DFT results

| formula | space group | method | remark | result |
|---|---|---|---|---|
| YZn3Ni2 | Cmmm | PBEsol | - | formation energy -0.37 eV/atom |
| Li4NI | P4/nmm | LDA | doubtful: the gap is so narrow that the bands may be inverted | m_h* (harmonic average over directions) 0.889 m_0 |